Calculated properties

crystal, case, method, remark, result
pair of neutral Y and Pb atoms in vacuum, "lowest electronic state found, classical scattering by the repulsive part of the potential, Pb striking Y at rest, by laboratory energy", scalar-relativistic r2SCAN, not checked against measurements, nuclear stopping cross-section ε_n at an incident energy of 333 eV 811 eV Å²; nuclear stopping cross-section ε_n at an incident energy of 999 eV 1530 eV Å²; nuclear stopping cross-section ε_n at an incident energy of 3331 eV 2890 eV Å²; nuclear stopping cross-section ε_n at an incident energy of 9992 eV 4760 eV Å²
pair of neutral N and Cd atoms in vacuum, "lowest electronic state found, classical scattering by the repulsive part of the potential, Cd striking N at rest, by laboratory energy", scalar-relativistic r2SCAN, not checked against measurements, nuclear stopping cross-section ε_n at an incident energy of 903 eV 488 eV Å²; nuclear stopping cross-section ε_n at an incident energy of 2708 eV 851 eV Å²; nuclear stopping cross-section ε_n at an incident energy of 9026 eV 1420 eV Å²; nuclear stopping cross-section ε_n at an incident energy of 27077 eV 1900 eV Å²
pair of neutral P and Kr atoms in vacuum, "lowest electronic state found, classical scattering by the repulsive part of the potential, Kr striking P at rest, by laboratory energy", scalar-relativistic r2SCAN, not checked against measurements, nuclear stopping cross-section ε_n at an incident energy of 371 eV 577 eV Å²; nuclear stopping cross-section ε_n at an incident energy of 1112 eV 983 eV Å²; nuclear stopping cross-section ε_n at an incident energy of 3705 eV 1570 eV Å²; nuclear stopping cross-section ε_n at an incident energy of 11116 eV 2200 eV Å²
an isolated pair of neutral Be and I atoms, "lowest electronic state found, classical scattering by the repulsive part of the potential, Be striking I at rest, by laboratory energy", scalar-relativistic r2SCAN, not checked against measurements, nuclear stopping cross-section ε_n at an incident energy of 107 eV 36.0 eV Å²; nuclear stopping cross-section ε_n at an incident energy of 321 eV 56.9 eV Å²; nuclear stopping cross-section ε_n at an incident energy of 1071 eV 83.0 eV Å²
pair of neutral Rh and Ba atoms in vacuum, "lowest electronic state found, classical scattering by the repulsive part of the potential, Rh striking Ba at rest, by laboratory energy", scalar-relativistic r2SCAN, not checked against measurements, nuclear stopping cross-section ε_n at an incident energy of 175 eV 438 eV Å²; nuclear stopping cross-section ε_n at an incident energy of 525 eV 891 eV Å²; nuclear stopping cross-section ε_n at an incident energy of 1749 eV 1720 eV Å²; nuclear stopping cross-section ε_n at an incident energy of 5248 eV 2790 eV Å²
pair of neutral O and S atoms in vacuum, "lowest electronic state found, classical scattering by the repulsive part of the potential, O striking S at rest, by laboratory energy", scalar-relativistic r2SCAN, not checked against measurements, nuclear stopping cross-section ε_n at an incident energy of 150 eV 132 eV Å²; nuclear stopping cross-section ε_n at an incident energy of 450 eV 233 eV Å²; nuclear stopping cross-section ε_n at an incident energy of 1499 eV 322 eV Å²; nuclear stopping cross-section ε_n at an incident energy of 4497 eV 383 eV Å²
pair of neutral Co and Zn atoms in vacuum, "lowest electronic state found, classical scattering by the repulsive part of the potential, Zn striking Co at rest, by laboratory energy", scalar-relativistic r2SCAN, not checked against measurements, nuclear stopping cross-section ε_n at an incident energy of 211 eV 363 eV Å²; nuclear stopping cross-section ε_n at an incident energy of 633 eV 676 eV Å²; nuclear stopping cross-section ε_n at an incident energy of 2109 eV 1180 eV Å²; nuclear stopping cross-section ε_n at an incident energy of 6328 eV 1840 eV Å²
pair of neutral Rb and Pt atoms in vacuum, "lowest electronic state found, classical scattering by the repulsive part of the potential, Pt striking Rb at rest, by laboratory energy", scalar-relativistic r2SCAN, not checked against measurements, nuclear stopping cross-section ε_n at an incident energy of 328 eV 694 eV Å²; nuclear stopping cross-section ε_n at an incident energy of 985 eV 1380 eV Å²; nuclear stopping cross-section ε_n at an incident energy of 3283 eV 2660 eV Å²; nuclear stopping cross-section ε_n at an incident energy of 9848 eV 4380 eV Å²